Calculations on gaseous ZnCl(OPh) (name: chloro(phenoxo)zinc) with G0W0@ωB97X-D3(BJ)//ωB97X-D3(BJ) (remark: not checked against measurements) yield a vertical ionization energy from occupied level 2 (counted from the HOMO, degenerate levels as one) of 9.3 eV, a vertical ionization energy from occupied level 3 (counted from the HOMO, degenerate levels as one) of 11.3 eV, a vertical ionization energy from occupied level 4 (counted from the HOMO, degenerate levels as one) of 11.9 eV, a vertical ionization energy from occupied level 5 (counted from the HOMO, degenerate levels as one) of 11.9 eV, a vertical ionization energy from occupied level 6 (counted from the HOMO, degenerate levels as one) of 12.0 eV and a vertical ionization energy from occupied level 7 (counted from the HOMO, degenerate levels as one) of 12.8 eV.
Calculations on gaseous TeEt2 (name: diethyltellurium) with G0W0@ωB97X-D3(BJ)//ωB97X-D3(BJ) (remark: not checked against measurements) yield a vertical ionization energy from occupied level 2 (counted from the HOMO, degenerate levels as one) of 9.9 eV, a vertical ionization energy from occupied level 3 (counted from the HOMO, degenerate levels as one) of 10.7 eV, a vertical ionization energy from occupied level 4 (counted from the HOMO, degenerate levels as one) of 12.9 eV, a vertical ionization energy from occupied level 5 (counted from the HOMO, degenerate levels as one) of 13.4 eV, a vertical ionization energy from occupied level 6 (counted from the HOMO, degenerate levels as one) of 14.5 eV and a vertical ionization energy from occupied level 7 (counted from the HOMO, degenerate levels as one) of 15.4 eV.
With G0W0@ωB97X-D3(BJ)//ωB97X-D3(BJ), we obtain for gaseous MgCpH (name: (cyclopentadienyl)hydridomagnesium) (remark: not checked against measurements) a vertical ionization energy from occupied level 2 (counted from the HOMO, degenerate levels as one) of 10.1 eV, a vertical ionization energy from occupied level 3 (counted from the HOMO, degenerate levels as one) of 13.3 eV, a vertical ionization energy from occupied level 4 (counted from the HOMO, degenerate levels as one) of 13.8 eV, a vertical ionization energy from occupied level 5 (counted from the HOMO, degenerate levels as one) of 14.0 eV, a vertical ionization energy from occupied level 6 (counted from the HOMO, degenerate levels as one) of 17.8 eV and a vertical ionization energy from occupied level 7 (counted from the HOMO, degenerate levels as one) of 18.2 eV.
With G0W0@ωB97X-D3(BJ)//ωB97X-D3(BJ), we obtain for gaseous AlMe2(NMe2) (name: (dimethylamido)dimethylaluminium) (remark: not checked against measurements) a vertical ionization energy from occupied level 2 (counted from the HOMO, degenerate levels as one) of 10.1 eV, a vertical ionization energy from occupied level 3 (counted from the HOMO, degenerate levels as one) of 11.1 eV, a vertical ionization energy from occupied level 4 (counted from the HOMO, degenerate levels as one) of 12.9 eV, a vertical ionization energy from occupied level 5 (counted from the HOMO, degenerate levels as one) of 12.9 eV, a vertical ionization energy from occupied level 6 (counted from the HOMO, degenerate levels as one) of 13.6 eV and a vertical ionization energy from occupied level 7 (counted from the HOMO, degenerate levels as one) of 13.8 eV.
With G0W0@ωB97X-D3(BJ)//ωB97X-D3(BJ), we obtain for gaseous TeBr4 (name: tellurium tetrabromide) (remark: not checked against measurements) a vertical ionization energy from occupied level 2 (counted from the HOMO, degenerate levels as one) of 10.2 eV, a vertical ionization energy from occupied level 3 (counted from the HOMO, degenerate levels as one) of 10.4 eV, a vertical ionization energy from occupied level 4 (counted from the HOMO, degenerate levels as one) of 11.6 eV, a vertical ionization energy from occupied level 5 (counted from the HOMO, degenerate levels as one) of 11.9 eV, a vertical ionization energy from occupied level 6 (counted from the HOMO, degenerate levels as one) of 12.2 eV and a vertical ionization energy from occupied level 7 (counted from the HOMO, degenerate levels as one) of 14.0 eV.
Calculations on gaseous InMe(OH)2 (name: dihydroxo(methyl)indium) with G0W0@ωB97X-D3(BJ)//ωB97X-D3(BJ) (remark: not checked against measurements) yield a vertical ionization energy from occupied level 2 (counted from the HOMO, degenerate levels as one) of 11.1 eV, a vertical ionization energy from occupied level 3 (counted from the HOMO, degenerate levels as one) of 11.3 eV, a vertical ionization energy from occupied level 4 (counted from the HOMO, degenerate levels as one) of 12.9 eV, a vertical ionization energy from occupied level 5 (counted from the HOMO, degenerate levels as one) of 14.5 eV, a vertical ionization energy from occupied level 6 (counted from the HOMO, degenerate levels as one) of 14.6 eV and a vertical ionization energy from occupied level 7 (counted from the HOMO, degenerate levels as one) of 15.5 eV.
With G0W0@ωB97X-D3(BJ)//ωB97X-D3(BJ), we obtain for gaseous Ga(NHMe) (name: (methylamido)gallium) (remark: not checked against measurements) a vertical ionization energy from occupied level 2 (counted from the HOMO, degenerate levels as one) of 8.8 eV, a vertical ionization energy from occupied level 3 (counted from the HOMO, degenerate levels as one) of 13.0 eV, a vertical ionization energy from occupied level 4 (counted from the HOMO, degenerate levels as one) of 14.4 eV, a vertical ionization energy from occupied level 5 (counted from the HOMO, degenerate levels as one) of 14.7 eV, a vertical ionization energy from occupied level 6 (counted from the HOMO, degenerate levels as one) of 16.1 eV and a vertical ionization energy from occupied level 7 (counted from the HOMO, degenerate levels as one) of 21.3 eV.
Calculations on gaseous AlMe2(OEt) (name: ethoxodimethylaluminium) with G0W0@ωB97X-D3(BJ)//ωB97X-D3(BJ) (remark: not checked against measurements) yield a vertical ionization energy from occupied level 2 (counted from the HOMO, degenerate levels as one) of 10.5 eV, a vertical ionization energy from occupied level 3 (counted from the HOMO, degenerate levels as one) of 10.8 eV, a vertical ionization energy from occupied level 4 (counted from the HOMO, degenerate levels as one) of 12.2 eV, a vertical ionization energy from occupied level 5 (counted from the HOMO, degenerate levels as one) of 13.2 eV, a vertical ionization energy from occupied level 6 (counted from the HOMO, degenerate levels as one) of 13.6 eV and a vertical ionization energy from occupied level 7 (counted from the HOMO, degenerate levels as one) of 13.9 eV.
With G0W0@ωB97X-D3(BJ)//ωB97X-D3(BJ), we obtain for gaseous Sn(NHMe)4 (name: tetrakis(methylamido)tin) (remark: not checked against measurements) a vertical ionization energy from occupied level 2 (counted from the HOMO, degenerate levels as one) of 8.9 eV, a vertical ionization energy from occupied level 3 (counted from the HOMO, degenerate levels as one) of 9.7 eV, a vertical ionization energy from occupied level 4 (counted from the HOMO, degenerate levels as one) of 11.2 eV, a vertical ionization energy from occupied level 5 (counted from the HOMO, degenerate levels as one) of 12.0 eV, a vertical ionization energy from occupied level 6 (counted from the HOMO, degenerate levels as one) of 13.3 eV and a vertical ionization energy from occupied level 7 (counted from the HOMO, degenerate levels as one) of 13.7 eV.
Calculations on gaseous GaCl(NMe2)2 (name: chlorobis(dimethylamido)gallium) with G0W0@ωB97X-D3(BJ)//ωB97X-D3(BJ) (remark: not checked against measurements) yield a vertical ionization energy from occupied level 2 (counted from the HOMO, degenerate levels as one) of 9.0 eV, a vertical ionization energy from occupied level 3 (counted from the HOMO, degenerate levels as one) of 11.2 eV, a vertical ionization energy from occupied level 4 (counted from the HOMO, degenerate levels as one) of 11.6 eV, a vertical ionization energy from occupied level 5 (counted from the HOMO, degenerate levels as one) of 11.8 eV, a vertical ionization energy from occupied level 6 (counted from the HOMO, degenerate levels as one) of 12.0 eV and a vertical ionization energy from occupied level 7 (counted from the HOMO, degenerate levels as one) of 13.2 eV.